| crystal | system | functional | remark | log10 of the forward rate constant in s⁻¹ (200 °C) | log10 of the forward rate constant in s⁻¹ (300 °C) | log10 of the forward rate constant in s⁻¹ (400 °C) | log10 of the backward rate constant in s⁻¹ (300 °C, per site at unit coverages) |
|---|---|---|---|---|---|---|---|
| NH<sub>3</sub>(ads) → NH<sub>2</sub>(ads) + H(ads) on Rh(111) with 1.3 nm⁻² of preadsorbed hexafluoroacetylacetonate | 1.57 nm² cell, hfac: hexafluoroacetylacetonate | harmonic transition-state theory on optB88-vdW//rev-vdW-DF2 | the same calculation in rev-vdW-DF2 missed its lab check on clean surfaces' barriers | -4.3 | -1.3 | 0.9 | 2.3 |